First-principles data

* MgCa2N in #166: r2SCAN resistivity times mean free path along worst axis 357 ×10⁻¹⁶ Ω m²